## KInGe2O6 (C2/c)
r²SCAN shifted to the HSE06 gap results
absorption threshold for vertical transitions at α = 1 μm⁻¹: 4.53 eV
calculated absorption onset relative to the band gap: 0.17 eV
absorption threshold for vertical transitions at α = 10 μm⁻¹: 5.57 eV
direct contribution to the absorption coefficient at 589 nm: 0.00 per μm
ideal solar cell efficiency η (thickness L = 0.5 μm, direct absorption): 0.0 %

## OsO4 (C2/c)
r²SCAN+rVV10 shifted to the HSE06 gap results
absorption threshold for vertical transitions at α = 1 μm⁻¹: 4.70 eV
calculated absorption onset relative to the band gap: 0.08 eV
absorption threshold for vertical transitions at α = 10 μm⁻¹: 4.78 eV
direct contribution to the absorption coefficient at 589 nm: 0.00 per μm
ideal solar cell efficiency η (thickness L = 0.5 μm, direct absorption): 0.0 %

## melilite Sr2CoSi2O7
r²SCAN+U shifted to the HSE06 gap results
absorption threshold for vertical transitions at α = 1 μm⁻¹: 4.95 eV
calculated absorption onset relative to the band gap: 0.43 eV
absorption threshold for vertical transitions at α = 10 μm⁻¹: 6.79 eV
direct contribution to the absorption coefficient at 589 nm: 0.00 per μm
ideal solar cell efficiency η (thickness L = 0.5 μm, direct absorption): 0.0 %

## BaUZrO6 (P-31c)
r²SCAN shifted to the HSE06 gap results
absorption threshold for vertical transitions at α = 1 μm⁻¹: 4.28 eV
calculated absorption onset relative to the band gap: 0.18 eV
absorption threshold for vertical transitions at α = 10 μm⁻¹: 4.92 eV
direct contribution to the absorption coefficient at 589 nm: 0.00 per μm
ideal solar cell efficiency η (thickness L = 0.5 μm, direct absorption): 0.0 %